- MgIn2HfO6 (P-6m2): PBE D<sub>calc</sub> 6.689 g/cm³, mean nearest-neighbour distance 2.053 Å, unit cell dimension a 3.544 Å, lattice parameter c 12.06 Å, average of the 5 shortest interatomic distances from the Hf site 2.028 Å
- MnFe<sub>4</sub>Pt<sub>2</sub>Pd<sub>3</sub> (Pm, No. 6), in the MnFe<sub>4</sub>Pt<sub>2</sub>Ni<sub>3</sub> lattice: PBE density of states within about 0.2 eV of the Fermi energy 0.701 states/eV per atom, spin polarization near the Fermi level -27.92 %, largest on-site spin moment 3.326 μ_B
- Al8Te4Se3S (P3m1): PBE+D3(BJ) hole conductivity effective mass (directional harmonic mean) 0.353 m_e
- GaInN<sub>2</sub> (P4/mmm, No. 123): PET-MAD-S 1.6 (machine-learned potential) average volume per atom 11.1 Å^3/atom
- HfPt<sub>2</sub>Se<sub>6</sub> (P-3m1, No. 164): rSCAN theoretical band gap 0.00 eV
- CuZnSn2O6 (R3): vdW-DF-cx (remark: doubtful: it includes the strain energy of another functional's geometry) formation enthalpy -1.39 eV atom⁻¹
- V<sub>2</sub>Se<sub>5</sub> (I4/mmm, No. 139): PBEsol D<sub>calc</sub> 3.532 g/cm³, mean nearest-neighbour distance 2.301 Å, unit cell dimension a 6.381 Å, lattice parameter c 11.47 Å, average of the 2 shortest interatomic distances from the Se site 2.321 Å
- K<sub>6</sub>TiCrO<sub>7</sub> (Pc, No. 7): r²SCAN net magnetic moment μ 0.13 μB/atom
- Sc5AlN6 (Cm), on the lattice of Ga5AlN6: HSE06 theoretical minimum direct band gap 3.124 eV
- YSc<sub>2</sub>AlN<sub>4</sub> (I-4m2, No. 119), uniaxial strain ε = +0.75% along [100]: SevenNet-0+D3(BJ) (machine-learned potential) elastic strain energy 0.547 meV/atom, tension-positive uniaxial stress 1.998 GPa
- Mn<sub>7</sub>CuPt<sub>2</sub>O<sub>12</sub> (C2, No. 5): PBE+U unit cell dimension a 10.42 Å, length of lattice vector b 9.053 Å, lattice parameter c 5.939 Å, conventional-cell β 96.70 deg
- TiO<sub>2</sub>-B, uniaxial strain ε = -3% along [010]: LDA theoretical band gap 2.79 eV [expt.: TiO2 (TiO2 (B), C2/m): band gap 3.0 eV (n-type)]